First-principles data

RPBE//rev-vdW-DF2 predicts that Mo(CH₂CHCH₂)* → Mo* + CH₂CHCH₂* on the Mo(321) surface (remark: the barrier may be too low, as DFT didn't follow the whole path) has an activation barrier from the adsorbed reactant of 0.68 eV. optB88-vdW//rev-vdW-DF2 gives the reaction SiOH* → OH* + Si* on Ru(10-11) (remark: the same calculation in rev-vdW-DF2 missed its lab check) an activation barrier from the adsorbed reactant of 1.26 eV. RPBE//rev-vdW-DF2 gives the reaction BHOC(CF3)(CHC(CF3)(O))* → BOC(CF3)(CHC(CF3)(O))* + H* on Rh(211) an activation barrier from the adsorbed reactant of 0.08 eV. r2SCAN+rVV10//rev-vdW-DF2 predicts that the reaction Zn(C2H5)(acac)* → Zn(acac)* + C2H5* on Ir(111) (acac: acetylacetonate) (remark: the same calculation in rev-vdW-DF2 missed its lab check) has an activation barrier from the adsorbed reactant of 0.18 eV and an energy of the transition state relative to the gas-phase reactant of -3.11 eV. rev-vdW-DF2 predicts that the reaction SiH4* → SiH3* + H* on W(110) (remark: this method missed its lab check; it probably has a faster way to split) has an activation barrier from the adsorbed reactant of 0.02 eV and an energy of the transition state relative to the gas-phase reactant of -2.67 eV. r2SCAN+rVV10//rev-vdW-DF2 gives hydrogen transfer from adsorbed SiH₂CH₃ to the Si-terminated (101̄1) surface of hexagonal MoSi₂ to form adsorbed SiHCH₃ (remark: the same calculation in rev-vdW-DF2 missed its lab check) an activation barrier from the adsorbed reactant of 0.28 eV. rev-vdW-DF2 gives the decomposition of TiBr₄* into TiBr₃* and Br* over Si/Ti-terminated TiSi₂(131) in the C54 phase (lattice constants ordered a < b < c) (remark: this method missed its lab check; it probably has a faster way to split) an activation barrier from the adsorbed reactant of 0.26 eV and an energy of the transition state relative to the gas-phase reactant of -3.30 eV. RPBE//rev-vdW-DF2 gives the reaction CH3N(CH2)NH2* → CH2N(CH2)NH2* + H* on Cu(111) an activation barrier from the adsorbed reactant of 0.81 eV.